DFT results

Al₅As₄Sb (Imm2, No. 44) by r2SCAN meta-GGA => conduction-band effective mass 0.32 m0
Ge₂Ni₂Sc (I4/mmm, No. 139) by AM05 (remark: without LO-TO splitting) => highest-frequency Γ mode without LO–TO splitting 287 cm⁻¹
FGaSe (R3m, No. 160), under an applied pressure of 6 GPa by GLLB-SC => computed minimum direct energy gap 4.226 eV
PPt₃Sr (P4mm, No. 99) by HSE06 hybrid DFT => ΔEf -0.96 eV per atom
As₅GaIn₄ (Imm2, No. 44) by OFR2 => volume per atom 26.9 Å³ per atom
Au₂BrCs₃ (P4/mmm, No. 123) by r2SCAN meta-GGA => harmonic mean of the directional hole effective masses 0.420 m0
Hf₃InTi₂ (Cmmm, No. 65) by r2SCAN+rVV10 => electronic density of states near the Fermi level (within about 0.2 eV) 1.111 states/eV per atom
AsBi₂Ca₄Cu₂Sb (Cm, No. 8) by r2SCAN meta-GGA => crystal density 5.589 g/cm3, mean nearest-neighbor separation 2.793 Å, a-axis lattice constant 17.26 Å, b-axis lattice constant 4.361 Å, c-axis lattice parameter 7.120 Å, β (conventional cell) 90.98 °
CuLi₅O₄ (C2/m, No. 12) by PBEsol+DMFT => highest long-lived on-site d-electron moment in the paramagnetic (PM) phase 0.000 μ_B, maximum equal-time d-shell moment 0.817 μ_B
BaGa₄Sr (F-43m, No. 216) by HSE06 hybrid DFT => ν_VRH 0.194, vL (polycrystal) 3.841 km/s, S-wave velocity of the polycrystalline material 2.367 km/s, Debye temperature from elastic constants 268.9 K
S₁₂TeY₆ (R-3, No. 148) by r2SCAN meta-GGA => Hill shear modulus 23.98 GPa, Young's modulus E in the Hill approximation 64.47 GPa, elastic stiffness constant C11 105.4 GPa, elastic stiffness constant C12 60.87 GPa, elastic stiffness constant C13 50.31 GPa, elastic stiffness constant C33 90.26 GPa
MoTa₅ (Cmmm, No. 65) by HSE06 hybrid DFT => ΔEf -0.08 eV per atom